crystal	space group	system	theory	remark	result
gas-phase dissociative electron attachment e⁻ + GaH(NEtMe) → GaH⁻ + NEtMe	-	-	CCSD(T)//ωB97X-D3(BJ)	not checked against measurements	thermochemical threshold at 0 K 1.56 eV
BH3 adsorbed on Mo(110) with a precoverage of 1.7 (CH3)3CN nm⁻²	-	1.75 nm² of surface per periodic cell	rev-vdW-DF2	this method missed its lab check on clean surfaces	energy of adsorption (negative = exothermic) -3.02 eV
InGaZnO4 (IGZO)	P2/m, monoclinic	complex of a Hf substitutional on In and a Li substitutional on Zn (Hf_In–Li_Zn), cations ordered, energetically most favourable configuration at each charge	HSEsol	not checked against measurements	defect relaxation volume for q = 0 -3.8 Å3; slope of the defect formation energy versus biaxial strain in the (001) plane (tensile positive) for charge state 0 5 meV/%; strain coefficient of the formation energy for uniaxial stress along [100], tension positive, charge state q = 0 -12 meV/%
anatase TiO2 with 5 Sn for Ti in 8 formula units	-	one quasi-random cell, stress-free	r2SCAN+rVV10	this method missed its lab check; these methods wrongly put other TiO2 phases below rutile	energy relative to rutile 168.6 meV per formula unit